First-principles data

formula  symmetry  theory  remark  ΔE_mix vs. R-3m Sb₂SSe₂ and R-3m As₂SSe₂ [meV/atom]
SbAsSSe₂  C2/m  SCAN0  doubtful: it includes the strain energy of another functional's geometry  16.21